Calculated properties

Within GGA-PBEsol, Sn on the Sb site (Sn(Sb)) in Rb3SbF6 [R3, #146] (1/4 substitution) is found to have a substitution energy of 0.16 eV.

MgZnSSe [Cm, #8] was studied in r2SCAN0, where its calculated widest gap in the density of states around E_F equals 4.237 eV and its calculated energy gap between occupied and unoccupied states equals 4.237 eV.

W2Ru3Ir3 [Pm, #6] was studied in r²SCAN, where its cell parameter a equals 5.463 angstrom, its lattice parameter b equals 4.370 angstrom and its unit cell dimension c equals 5.482 angstrom.

A (110) slab of Co2PdAl3 [P4/mmm, #123] (7.9 Å thin film) was studied in r²SCAN, where its electron work function equals 4.91 eV.

Within v2-sregTM, a (110) slab of ordered TiIn0.5Al0.5 [P4/mmm, #123] (6.1 Å thin film) is found to have an electron work function of 4.17 eV.

A neutral Sb vacancy defect (v(Sb)) in SrCu2SnSb2 [P-3m1, #164] (simulation box of 24 atoms) was studied in r²SCAN, where its average DOS within approximately ±0.4 eV of the Fermi level equals 0.370 states/eV per atom.

Within HSE06, Zr substituting for W in V6WGe [Pm-3] (1 in 4) is found to have a substitution energy of 1.28 eV.

Within GGA-PBEsol, a (100) slab of NpOSe [P4/nmm, #129] (7.6 Å thin film) is found to have a net spin moment of 1.00 μB/atom.